| formula | symmetry | theory | remark | result |
|---|---|---|---|---|
| Mg2AuAg | Fm-3m | MACE-MPA-0 (machine-learned potential) | - | heat of formation -0.4 eV atom⁻¹ |
| monoclinic CoAuBi3 | P21/m | r2SCAN | - | lowest optical phonon frequency at Γ (imaginary shown as negative) 28.32 cm^-1 |
| CdTlP3O6 | R3 | SevenNet-0 (machine-learned potential) | - | lowest optical phonon frequency at Γ (imaginary shown as negative) 39.03 cm^-1 |
| ZrTiGeSi3 | C2 | optB88-vdW | doubtful: it includes the strain energy of another functional's geometry | heat of formation -0.4 eV atom⁻¹ |